First-principles data

Cd1 Te1, (H_i + Vac_Te) complex, charge -1, atom: Cd with 1 Cd at 2.77 Å and 3 Te at 2.94 to 3.25 Å, 2.2 Å from the defect
functional: HSE06 ΔSCF on r²SCAN geometries
remark: such values missed their lab check, which had only other elements
core-level Cd 3d binding-energy shift (relative to the perfect crystal): -0.63 eV